Crystal	Space group	System	Method	Result
Rh1 Sc2 Zn1	Fm-3m	neutral vacant Rh site, 32-atom cell	r²SCAN	electronic density of states near the Fermi level (within about 0.4 eV) 0.599 states/eV per atom
Ge1 Ni2 Pt4 Si2	Pm	Sb-on-Si substitution (site 2 of 2), 1 in 8	r²SCAN	electronic density of states near the Fermi level (within about 0.4 eV) 0.242 states/eV per atom
As1 P1 Rh1	P21	-	r²SCAN	E_f -0.6 eV atom⁻¹
Br1 Cl3 I4 Zr4	P1	-	HSE06+D3(BJ)	E_f -1.6 eV atom⁻¹